| formula | space group | case | functional | cell volume per atom [Å^3/atom] |
|---|---|---|---|---|
| CoNi4Cu5 | P-6m2, No. 187 | at 5 gigapascals | PET-OMat-S (machine-learned potential) | 10.9 |